Simulation summary

| formula | symmetry | theory | result |
|---|---|---|---|
| CsCaCo2Cl8 (cesium calcium cobalt chloride) | P-1, no. 2 | r2SCAN+U+rVV10 | m*h (7° off [1−11]) 3.2 m0; effective mass of holes at 25° to the a-axis 28 m0 |
| KLiS (potassium lithium sulfide) | P63/mmc, no. 194 | r2SCAN | ab-plane hole mass 1.1 m0; c-axis hole mass mh,c 5.0 m0 |
| SrBON | P21/c, no. 14 | r2SCAN | hole effective mass at 19° from the a* axis 3.8 m0; hole mass 19° off the c-axis 16 m0; effective hole mass parallel to b 21 m0 |
| Na3As-type sodium phosphide | - | r2SCAN | ab-plane hole mass 1.6 m0; c-axis hole mass mh,c 6.0 m0 |
| C13H11Cl2N2Sb | P21/m | r2SCAN+rVV10 | effective hole mass parallel to b 5.9 m0; hole effective mass at 13° from the a* axis 7.1 m0; hole mass 13° off the c-axis 13 m0 |
| BaSn2Cl6 | C2/m | r2SCAN+rVV10 | effective hole mass parallel to b 1.1 m0; hole mass 4° off the c-axis 1.6 m0; hole effective mass at 4° from the a* axis 15 m0 |
| C6H16CaN14O10 | P-1, no. 2 | r2SCAN+rVV10 | effective mass of holes at 5° to the a-axis 1.1 m0; hole effective mass at 11° from the normal to the ac plane 9.2 m0; hole mass 11° off the c-axis 28 m0 |
| C12H13NO4S | P-1, no. 2 | r2SCAN+rVV10 | m*h (2° off [110]) 2.4 m0; m*h (21° off [1−10]) 9.3 m0 |